Simulation summary

When a statistically disordered mixed crystal of ZnSi₀.₁₂₅Ge₀.₈₇₅N₂ (#33) is calculated with DFT-r2SCAN, the enthalpy of mixing is 3.0 meV per atom, the ΔH_mix/[x(1 − x)] is 0.110 eV per shared site, the mass per unit volume is 5.94 g cm⁻³ and the (V − V_Vegard)/V_Vegard is 0.0 %.